DFT results

formula & case & functional & remark & Mo-Mo bond length (min) [Å] & longest Mo-Mo bond distance [Å] & Mo–Mo bond length to the adsorbate [Å] \\
\hline
bare Mo(110) & surface Mo atom (bonded to 10 Mo, and to Mo of the adsorbate; level with the adsorbate-free surface's top heavy atom) beside intact adsorbed Mo(NMe2)4, coverage 0.89 per nm² & r2SCAN+rVV10 & partly dissociated, with a bond stretched by over 18% & 2.67 & 3.20 & 2.58 \\